crystal & system & theory & remark & E$_B$(Rh 3d5/2) (E$_F$ = 0, calibrated to one experimental line) [eV] & binding energy offset of the rhodium 3d5/2 photoemission peak from the substrate's own peak [eV] & ΔBE_initial(Rh 3d5/2) vs. substrate peak [eV] & core-hole screening contribution to the Rh 3d5/2 BE shift relative to the substrate signal [eV] \\
\hline
Rh(111) (clean surface) & surface Rh atom (bonded to 9 Rh, and to W of the adsorbate; 0.1 Å above the adsorbate-free surface's top heavy atom) beside the adsorbed product of the step WCl5 → WCl4* + Cl*, coverage 1.01 per nm² & r2SCAN ΔSCF on r2SCAN+rVV10 geometries & its lab check passed, but had no case like this; the product may have lower forms & 307.60 & 0.38 & 0.08 & 0.30 \\